Calculated properties

| formula | case | method | remark | result |
|---|---|---|---|---|
| gaseous CH3CF2 | name: 1,1-difluoroethyl radical | ωB97M-V//ωB97X-D3(BJ) | not checked against measurements | VIE 9.06 eV; anion vertical detachment energy 1.71 eV |
| gaseous NbO2Br | name: bromodioxoniobium | r²SCAN-D4//ωB97X-D3(BJ) | not checked against measurements | VIE 10.58 eV; ionization energy (adiabatic) 10.37 eV; vertical electron affinity (VEA) 2.25 eV; AEA 2.46 eV; anion vertical detachment energy 2.59 eV |
| gaseous CH2FCH2F | name: 1,2-difluoroethane | r²SCAN-D4//ωB97X-D3(BJ) | this method's mean absolute error is over its lab check's limit | VIE 11.80 eV |
| gaseous Fe(CO)3(N2) | name: tricarbonyl(dinitrogen)iron | ωB97M-V//ωB97X-D3(BJ) | not checked against measurements | VIE 7.51 eV; AEA 1.47 eV; anion vertical detachment energy 1.98 eV |
| gaseous TiOBr2 | name: dibromooxotitanium | ωB97M-V//ωB97X-D3(BJ) | not checked against measurements | VIE 10.99 eV; ionization energy (adiabatic) 10.30 eV; vertical electron affinity (VEA) 2.48 eV; AEA 2.79 eV |
| gaseous CF3OH | name: trifluoromethanol | CCSD(T)//ωB97X-D3(BJ) | - | VIE 13.89 eV; ionization energy (adiabatic) 12.95 eV |
| gaseous LaBr2 | name: lanthanum dibromide | B2GP-PLYP-D3(BJ)//ωB97X-D3(BJ) | - | VIE 6.01 eV |
| gaseous WF5(OiPr) | name: pentafluoro(isopropoxo)tungsten | r²SCAN-D4//ωB97X-D3(BJ) | not checked against measurements | VIE 11.41 eV; vertical electron affinity (VEA) 1.39 eV; AEA 1.99 eV; anion vertical detachment energy 2.50 eV |
| gaseous CF2=CH | name: 2,2-difluorovinyl radical | PBE0-D3(BJ)//ωB97X-D3(BJ) | not checked against measurements | VIE 10.58 eV; vertical electron affinity (VEA) 1.14 eV; anion vertical detachment energy 2.43 eV |
| gaseous IrCp(CO)(CNMe) | name: carbonyl(cyclopentadienyl)(methyl isocyanide)iridium | ωB97M-V//ωB97X-D3(BJ) | not checked against measurements | VIE 6.74 eV; ionization energy (adiabatic) 6.45 eV |
| gaseous Cr(CO)6 | name: hexacarbonylchromium | ωB97M-V//ωB97X-D3(BJ) | far from the other functionals | VIE 8.28 eV |
| gaseous RuH2(PF3)3 | name: dihydridotris(trifluorophosphine)ruthenium | B2GP-PLYP-D3(BJ)//ωB97X-D3(BJ) | not checked against measurements | VIE 9.96 eV; adiabatic ionisation energy to the rearranged cation 8.23 eV; vertical electron affinity (VEA) 1.73 eV; AEA 2.40 eV; anion vertical detachment energy 3.29 eV |
| gaseous GeMe(OMe) | name: methoxo(methyl)germanium | CCSD(T)//ωB97X-D3(BJ) | not checked against measurements | VIE 8.68 eV; ionization energy (adiabatic) 8.31 eV; vertical electron affinity (VEA) 0.18 eV; AEA 0.37 eV; anion vertical detachment energy 0.52 eV |
| gaseous GeMe(OMe)3 | name: trimethoxy(methyl)germane | r²SCAN-D4//ωB97X-D3(BJ) | not checked against measurements | VIE 9.10 eV; ionization energy (adiabatic) 8.91 eV |
| gaseous Zr(SiH3)4 | name: tetrakis(silyl)zirconium | ωB97M-V//ωB97X-D3(BJ) | not checked against measurements | VIE 8.96 eV; adiabatic ionisation energy to the rearranged cation 6.24 eV; vertical electron affinity (VEA) 2.27 eV; AEA 2.63 eV; anion vertical detachment energy 2.81 eV |
| gaseous Cr(OH) | name: hydroxochromium | CCSD(T)//ωB97X-D3(BJ) | not checked against measurements | VIE 7.65 eV; ionization energy (adiabatic) 7.55 eV; vertical electron affinity (VEA) 0.79 eV; AEA 0.81 eV; anion vertical detachment energy 0.85 eV |